{"compound": "Rb2AgInCl6 double perovskite", "method": "r2SCAN meta-GGA", "computed Eg^dir [eV]": 1.563}
{"compound": "SnS2", "space_group": "R-3m", "system": "-0.8% biaxial strain in the (0001) plane", "method": "r2SCAN+D3(BJ)", "computed Eg^dir [eV]": 2.018, "measured": "unstrained SnS2 (CdI2 type (C6), P-3m1): smallest direct gap = 2.88 eV (direct transition, optical absorption)"}
{"compound": "YInO3", "space_group": "Pnma", "system": "+0.75% shear strain between [001] and [010]", "method": "HISS", "computed Eg^dir [eV]": 5.190}
{"compound": "MgCd2S3", "space_group": "P-3m1", "method": "N12-SX", "computed Eg^dir [eV]": 2.467}
{"compound": "RbCdSbBr3Cl3", "space_group": "P1", "system": "uniaxially strained by -0.8% along [100]", "method": "HSE06 hybrid DFT", "computed Eg^dir [eV]": 3.970}
{"compound": "Si4C3Ge", "space_group": "I-42m", "system": "at 5 GPa", "method": "HSE06 hybrid DFT", "computed Eg^dir [eV]": 0.758}
{"compound": "Na2SeI4", "space_group": "I4/mmm", "method": "DSH", "computed Eg^dir [eV]": 3.081}
{"compound": "ordered In0.25Ga0.75P0.75Sb0.25", "space_group": "P3m1", "method": "HSE06 hybrid DFT", "computed Eg^dir [eV]": 0.327, "directionally averaged hole effective mass (harmonic mean) [m0]": 0.190, "Hill-averaged shear modulus GH [GPa]": 42.32, "Young's modulus (Voigt–Reuss–Hill average) [GPa]": 105.9, "elastic constant C11 [GPa]": 130.2, "elastic constant C12 [GPa]": 44.25}
{"compound": "ordered Ge0.5Si0.5O2", "space_group": "I4_1md", "system": "uniaxially strained by -2% along [110]", "method": "HSE06 hybrid DFT", "computed Eg^dir [eV]": 5.389}
{"compound": "NaRhSe2", "space_group": "R3m", "method": "TASK", "computed Eg^dir [eV]": 1.496}
{"compound": "B1 BaTe", "method": "HSE06@PBE", "computed Eg^dir [eV]": 2.581}
{"compound": "Zn2SnO4", "space_group": "Imma", "method": "PBEsol+D3(BJ)", "remark": "doubtful: the gap is so narrow that the bands may be crossed or inverted", "computed Eg^dir [eV]": 0.131}
{"compound": "InGa2P3", "space_group": "I-4m2", "system": "biaxially strained by -1.2% in the (001) plane", "method": "DD-RSH-CAM", "computed Eg^dir [eV]": 2.053}
{"compound": "Rb3CuI2", "space_group": "Immm", "system": "biaxially strained by +1.5% in the (001) plane", "method": "HSE06 hybrid DFT", "computed Eg^dir [eV]": 2.742, "strain-induced change in total energy [meV per atom]": 1.077, "average in-plane normal stress (+ tensile, − compressive) [GPa]": 0.222}
{"compound": "Nb2MoO8", "space_group": "P1", "method": "DFT (PBEsol)", "computed Eg^dir [eV]": 2.387}
{"compound": "Y2ScGaN4", "space_group": "R3m", "method": "optB88-vdW", "computed Eg^dir [eV]": 1.447}